{"formula": "OH-terminated α-cristobalite SiO2(101) with 4.9 single Si-OH groups per nm²", "case": "band of the symmetric Si-C stretch of CH3 bonded to Si (mixed with the symmetric Si-O stretch of O bonded to two Si; one mode per cell) at the reacting site before the step O-SiMe3* + MoO2Cl2 → O-MoO2Cl* + SiMe3Cl (earlier: SiMe3(NMe2) binds at O-H and loses NMe2 as HNMe2), lateral cell size 1.6 nm²", "xc": "r²SCAN+rVV10", "mean length of the bonds involved in the stretch [Å]": 1.860, "Cartesian force constant of the bonded pair projected onto the bond axis [eV/Å²]": 15.3}